Simulation summary

r²SCAN run on fluorite AuAl2(110) with one adsorbed H atom per cell, 153 Å² surface cell (remark: not checked against measurements; the bare face reconstructs in this cell) finished: fraction of reflected electrons with conserved in-plane wavevector = 0.81, fraction of electron reflection that is interband = 0.21
r²SCAN run on Al-terminated θ-CuAl2(100) under a thin melt-quenched TiN layer, layer of 43 atoms per nm², mean of 2 samples, cut with its top layer 1.09 Å above the next (Al) layer, 115 Å² surface cell (remark: not checked against measurements; a learned potential made the layer; the bare face reconstructs in this cell; so thin a layer can crystallize, which makes the result depend on the cell) finished: fraction of reflected electrons with conserved in-plane wavevector = 0.39, fraction of electron reflection that is interband = 0.49
r²SCAN run on bcc Mo(100) with one adsorbed Mo atom per cell, in-plane cell area 159 Å² (remark: not checked against measurements; the bare face reconstructs in this cell) finished: fraction of reflected electrons with conserved in-plane wavevector = 0.63, fraction of electron reflection that is interband = 0.42
r²SCAN run on thin Al2O3 layer, melted and quenched, on top of an fcc-Rh(110) surface, layer with 49 atoms nm⁻², mean of 2 structures, cell cross-section 123 Å² (remark: not checked against measurements; a learned potential made the layer) finished: fraction of reflected electrons with conserved in-plane wavevector = 0.61, fraction of electron reflection that is interband = 0.37
r²SCAN run on CsCl-type RhAl(110) with 6.0 N atoms per nm², deposited at random and annealed, mean of 2 samples, 100 Å² surface cell (remark: not checked against measurements; a wider cell would probably scatter more; some of the deposited atoms didn't stay) finished: fraction of reflected electrons with conserved in-plane wavevector = 0.56, fraction of electron reflection that is interband = 0.27
r²SCAN run on F adsorbed on L1_2-Al3Lu(111) (one atom per surface cell), in-plane cell area 120 Å² (remark: not checked against measurements) finished: fraction of reflected electrons with conserved in-plane wavevector = 0.83, fraction of electron reflection that is interband = 0.31
r²SCAN run on Si-terminated C54 TiSi2(010) with one adsorbed H atom per cell, cut with its top layer 0.72 Å above the next (Ti) layer, 163 Å² surface cell, with a the shortest axis and c the longest (remark: not checked against measurements; the bare face reconstructs in this cell) finished: fraction of reflected electrons with conserved in-plane wavevector = 0.67, fraction of electron reflection that is interband = 0.41
r²SCAN run on fcc rhodium (100) surface with one adsorbed aluminum atom per cell, in-plane cell area 116 Å² (remark: not checked against measurements) finished: fraction of reflected electrons with conserved in-plane wavevector = 0.79, fraction of electron reflection that is interband = 0.29
r²SCAN run on CsCl-type IrAl(110) with 4.0 O atoms per nm², deposited at random and annealed, mean of 2 samples, 101 Å² surface cell (remark: not checked against measurements; a wider cell would probably scatter more) finished: fraction of reflected electrons with conserved in-plane wavevector = 0.76, fraction of electron reflection that is interband = 0.12
r²SCAN run on fcc copper (100) surface with one adsorbed aluminum atom per cell, in-plane cell area 102 Å² (remark: not checked against measurements) finished: fraction of reflected electrons with conserved in-plane wavevector = 0.63, fraction of electron reflection that is interband = 0.00
r²SCAN run on CsCl-type RuSi(110) with 8.3 O atoms/nm², randomly deposited and annealed, average of 2 samples, 96 Å² surface supercell (remark: not checked against measurements; a wider cell would probably scatter more) finished: fraction of reflected electrons with conserved in-plane wavevector = 0.88, fraction of electron reflection that is interband = 0.21
r²SCAN run on θ-CuAl2(100) (Al-term.) + 1 Cl(ads) per cell, as-cut d_12 = 1.09 Å, second layer (Al), 115 Å² surface cell (remark: not checked against measurements; the bare face reconstructs in this cell; includes a change of the whole surface's reconstruction) finished: fraction of reflected electrons with conserved in-plane wavevector = 0.69, fraction of electron reflection that is interband = 0.26